KDy(CO3)2 (space group C2/c); r²SCAN; E_f: -2.34 eV/atom